{"formula": "YCd3", "sg": "Fm-3m", "case": "at 1 GPa", "xc": "r2SCAN+rVV10", "D(E) averaged from about 0.2 eV below to about 0.2 eV above EF [states/eV per atom]": 0.293, "⟨vF⟩ [10⁵ m/s]": 9.167}
{"formula": "W4Se7Te", "sg": "P3m1", "case": "-3% biaxial strain in the (0001) plane", "xc": "PBE0@PBE", "computed Eg^dir [eV]": 2.227}
{"formula": "tetragonal Li2MgSn", "sg": "P4/mmm, tetragonal", "xc": "r²SCAN", "remark": "without LO-TO splitting", "highest phonon wavenumber at q = 0 (without LO–TO splitting) [cm^-1]": 364}
{"formula": "FeTe", "case": "2D sheet", "xc": "PW91", "highest spin magnetic moment among all atomic sites [μ_B]": 1.802}
{"formula": "monoclinic YSc2AlN4", "sg": "P2/m, monoclinic", "xc": "PET-OMAD-S (machine-learned potential)", "formation energy [eV atom⁻¹]": -1.7}
{"formula": "hexagonal InGaS2", "sg": "P-6m2, hexagonal", "case": "uniaxially strained by -3% along [0001]", "xc": "LDA", "computed Eg^dir [eV]": 0.604}
{"formula": "tetragonal Ba2MgCl4I2", "sg": "I4/mmm, tetragonal", "case": "at 0.5 GPa", "xc": "PBE", "mean atomic volume [Å³ per atom]": 38}
{"formula": "orthorhombic Ca2ZrTiO6", "sg": "Pmm2, orthorhombic", "xc": "PBEsol", "electron band mass [m0]": 0.82}